DFT results

1. B–F bond scission of BF* to B* + F* over Pt(111): harmonic transition-state theory on rev-vdW-DF2 (remark: this method missed its lab check on barriers) decadic logarithm of the forward rate coefficient in s⁻¹ at 200 °C -19.5, decadic logarithm of the forward rate coefficient in s⁻¹ at 300 °C -13.9, decadic logarithm of the forward rate coefficient in s⁻¹ at 400 °C -9.9, log10 of the reverse rate constant in s⁻¹ at 300 °C, per site at unit coverages 9.5